When Sr2SbCl (space group P4/mmm) is calculated with SevenNet-l3i5 (machine-learned potential), the C44 is 4.09 GPa. When tetragonal CuNb₂ (space group P4/mmm) is calculated with PET-OMat-S (machine-learned potential), the C44 is 41.61 GPa, the Poisson's ratio from the Hill-averaged bulk and shear moduli is 0.404, the longitudinal wave velocity of the polycrystalline aggregate is 4.940 km/s, the transverse acoustic velocity vT in polycrystalline form is 1.985 km/s and the Debye temperature from elastic constants is 254.1 K. When Sc2GaAlO6 (space group R3) is calculated with SevenNet-l3i5 (machine-learned potential), the C44 is 75.91 GPa, the Poisson's ratio from the Hill-averaged bulk and shear moduli is 0.303, the longitudinal wave velocity of the polycrystalline aggregate is 7.966 km/s, the transverse acoustic velocity vT in polycrystalline form is 4.236 km/s and the Debye temperature from elastic constants is 643.2 K. We ran DFT-PBE on trigonal magnesium germanium nitride (space group P3m1) and found that its C44 is 54.83 GPa, its Poisson's ratio from the Hill-averaged bulk and shear moduli is 0.268, its longitudinal wave velocity of the polycrystalline aggregate is 7.234 km/s, its transverse acoustic velocity vT in polycrystalline form is 4.070 km/s and its Debye temperature from elastic constants is 583.6 K. When trigonal AlGaAsSb (space group P3m1) is calculated with PET-OMat-S (machine-learned potential), the C44 is 26.32 GPa, the Poisson's ratio from the Hill-averaged bulk and shear moduli is 0.254, the Vickers hardness predicted by an empirical model is 4.808 GPa, the longitudinal wave velocity of the polycrystalline aggregate is 4.599 km/s, the transverse acoustic velocity vT in polycrystalline form is 2.642 km/s and the Debye temperature from elastic constants is 292.3 K. We ran PET-OMat-S (machine-learned potential) on tetragonal MoIrK₂O₆ (space group P4/mmm) and found that its C44 is 82.32 GPa, its Poisson's ratio from the Hill-averaged bulk and shear moduli is 0.253, its longitudinal wave velocity of the polycrystalline aggregate is 6.856 km/s, its transverse acoustic velocity vT in polycrystalline form is 3.945 km/s and its Debye temperature from elastic constants is 563.2 K. We ran MACE-MPA-0 (machine-learned potential) on hexagonal PdCo₃ (space group P6̄m2) and found that its C44 is 70.49 GPa, its Poisson's ratio from the Hill-averaged bulk and shear moduli is 0.302, its longitudinal wave velocity of the polycrystalline aggregate is 5.634 km/s, its transverse acoustic velocity vT in polycrystalline form is 3.000 km/s and its Debye temperature from elastic constants is 433.5 K. We ran DFT (LDA) on B2NP (space group P-6m2) and found that its C44 is 10.50 GPa. When rhombohedral TaVCSi (space group R3m) is calculated with SevenNet-l3i5 (machine-learned potential), the C44 is 74.73 GPa, the Poisson's ratio from the Hill-averaged bulk and shear moduli is 0.350, the longitudinal wave velocity of the polycrystalline aggregate is 5.542 km/s, the transverse acoustic velocity vT in polycrystalline form is 2.659 km/s and the Debye temperature from elastic constants is 382.1 K. When Sr2ScBiO6 (space group P4/mmm) is calculated with SevenNet-l3i5+D3(BJ) (machine-learned potential), the C44 is 44.60 GPa. When tetragonal MoCrC (space group I4̄m2) is calculated with PET-OMat-S (machine-learned potential), the C44 is 116.6 GPa. We ran PET-OMat-S (machine-learned potential) on tetragonal InAlN₂ (space group P4/mmm) and found that its C44 is 165.3 GPa.